DFT results

Compound, Space group, System, Functional, Remark, Result
VWMo2Si8(010) slab, Cmm2, 11.7 Å film, r2SCAN+rVV10+SOC, -, density of states within about 0.2 eV of the Fermi energy 0.481 states/eV per atom
L12 ScRh3(111) slab, -, 4.5 Å film, r2SCAN meta-GGA, -, density of states within about 0.2 eV of the Fermi energy 1.568 states/eV per atom
HfIrAl2, Cmcm, -, r2SCAN+SOC, -, density of states within about 0.2 eV of the Fermi energy 0.409 states/eV per atom
Zr2Ga, P63/mmc, "(11-20) surface, 9.6 Å film", DFT-LDA, -, density of states within about 0.2 eV of the Fermi energy 1.128 states/eV per atom
HfTiNbPd(110) slab, P4mm, 9.2 Å film, r2SCAN+D3(BJ)-ATM, -, density of states within about 0.2 eV of the Fermi energy 1.206 states/eV per atom
CrIr(101) slab, P4/mmm, 6.4 Å film, PBEsol+SOC, doubtful, density of states within about 0.2 eV of the Fermi energy 1.194 states/eV per atom; maximum local spin moment 1.579 Bohr magnetons; maximum absolute site-resolved orbital moment m_orb 0.061 Bohr magnetons
Si2C, I4_1/amd, -, HSE06 hybrid DFT, -, density of states within about 0.2 eV of the Fermi energy 0.086 states/eV per atom
Ta2NbP3, -, "thin (10-10)-oriented layer, about 10 Å thick ({11-20} on the underlying hexagonal axes)", optB88-vdW, -, density of states within about 0.2 eV of the Fermi energy 0.489 states/eV per atom
Pt, -, "thin (10-10)-oriented layer, about 10 Å thick, with Ag for the outermost Pt", mBEEF, -, density of states within about 0.2 eV of the Fermi energy 0.731 states/eV per atom
Ta3WMo8(001) slab, Immm, 4.8 Å film, r2SCAN meta-GGA, -, density of states within about 0.2 eV of the Fermi energy 1.567 states/eV per atom
Nb4InC2Se, P-6m2, -, HSEsol, -, density of states within about 0.2 eV of the Fermi energy 0.322 states/eV per atom
Ag4Cu, Cmcm, "(100) surface, 7.9 Å film", HSEsol, doubtful, density of states within about 0.2 eV of the Fermi energy 0.207 states/eV per atom
TiSi, -, "thin (010)-oriented layer, about 8 Å thick", DFT (PBEsol), -, density of states within about 0.2 eV of the Fermi energy 0.848 states/eV per atom
Sc3Au2CuZn3(10-10) slab, P-62m, 12.2 Å film, HSE06 hybrid DFT, -, density of states within about 0.2 eV of the Fermi energy 0.577 states/eV per atom
La3Ti2N6(101) slab, I4/mmm, 3.9 Å film, r2SCAN+SOC, -, density of states within about 0.2 eV of the Fermi energy 0.629 states/eV per atom
Heusler HfNi2Al, Fm-3m, "(110) surface, 6.4 Å film", TM, -, density of states within about 0.2 eV of the Fermi energy 0.558 states/eV per atom